First-principles data

DFT (r2SCAN) run on SiO2 (space group C2221), (110) slab, 8.8 Å film finished: ionization potential = 7.33 eV [expt.: SiO2 (amorphous): ionisation energy 9.4 eV]
DFT (PBEsol) run on ordered Sn0.25Si0.25Ge0.5 (space group R3m), (11-20) slab, 4.1 Å film, hydrogen-capped finished: ionization potential = 4.95 eV
DFT (PBE) run on Ba2YTaO6 (space group Fm-3m), (110) surface, 8.9 Å film finished: ionization potential = 5.30 eV
DFT (PBEsol) run on ZnSnO3 (space group C2/m), (001) slab, 11.8 Å film finished: ionization potential = 7.77 eV
PBEsol+D3(BJ) run on Mg2CaCl6 (space group C2/m), free-standing 2D crystal, 1 layer finished: ionization potential = 8.41 eV
hybrid DFT (HSE06) run on Hg2MgSeTe2 (space group I-4m2), (100) slab, 9.2 Å film finished: ionization potential = 5.82 eV
rSCAN run on 4H-SnS2, free-standing 2D crystal, 3 layers finished: ionization potential = 7.11 eV [expt.: SnS2 (P-3m1): ionisation energy 6.44 eV (single crystal, 300 K, slight surface contamination, possible band bending, XPS)]
DFT (PBE) run on Sc2TiSiO7 (space group Cm), (010) surface, 4.4 Å film finished: ionization potential = 5.30 eV
DFT (PBEsol) run on chalcopyrite MgSiP2, (110) slab, 4.1 Å film finished: ionization potential = 5.64 eV
DFT-LDA run on SnPS3 (space group R-3), free-standing 2D crystal, 1 layer finished: ionization potential = 5.81 eV
DFT (r2SCAN) run on Al2SeS (space group P-3m1), sheet, 3 layers finished: ionization potential = 5.92 eV
r2SCAN+D3(BJ) run on 1T-HfSe2 (space group P-3m1), sheet, 3 layers finished: ionization potential = 5.87 eV
DFT (PBEsol) run on rock-salt PbSe (space group Fm-3m), (110) surface, 13.1 Å film finished: ionization potential = 4.76 eV
HSE06@PBE run on CdCl2 (space group R-3m), free-standing 2D crystal, 3 layers finished: ionization potential = 8.92 eV
hybrid DFT (HSE06) run on BiSbTe3 (space group P2/m), free-standing 2D crystal, 1 layer finished: ionization potential = 5.37 eV
LAK run on HgSe, (110)-oriented film, about 9 Å thick, with Te for the outermost Se finished: ionization potential = 4.85 eV
hybrid DFT (HSE06) run on HfO2 (space group P42/nmc), (101) surface, 11.9 Å film finished: ionization potential = 7.87 eV
vdW-DF-cx run on WMoSTe3 (space group Cm), sheet, 1 layer (remark: doubtful) finished: ionization potential = 5.25 eV
DFT (PBE) run on CuPt-ordered In0.5Ga0.5Sb, (11-20) slab, 9.1 Å film finished: ionization potential = 4.57 eV
DFT (PBEsol) run on rock-salt BaS, (110) slab, 11.4 Å film finished: ionization potential = 3.73 eV [expt.: BaS (cubic, Fm-3m): ionisation energy 4.9 eV (298 K, photoelectric threshold)]
DFT (PBEsol) run on Hf2ZrSe6, sheet finished: ionization potential = 5.48 eV
PBE+D3(BJ) run on MgO, (10-10)-oriented film, about 14 Å thick, with Cd for the outermost Mg finished: ionization potential = 5.43 eV
HSE06@PBE run on LiNbO3, (10-11)-oriented film, about 9 Å thick, with S for the outermost O finished: ionization potential = 7.68 eV
r2SCAN+D3(BJ) run on ordered Ga0.6Al0.4P (space group R3m), (11-20) slab, 7.8 Å film finished: ionization potential = 5.79 eV